First-principles data

MgCdZnTe3 (10-10) (space group P63mc), 7.7 Å slab by PBEsol -> electron affinity 3.70 eV